DFT results

Compound, Space group, Case, Method, Result
Zn3FeO4, "P-4m2, tetragonal", -, r²SCAN+U, maximum local magnetic moment 3.30 Bohr magnetons; saturation magnetisation μ_0M_s 0.00 T; energy change from FM to the most stable non-FM ordering -91 meV per magnetic atom
V8ReGe, P2/m, (112) surface, DFT (PBEsol), γ_surf 2.7 J m-2
TiVN2, "P2/c, monoclinic", -, r2SCAN meta-GGA, net spin moment 0.0 Bohr magnetons per atom
ScZn2Ga, "Cmc21, orthorhombic", spin-restricted, r2SCAN meta-GGA, ΔHf -0.4 eV/atom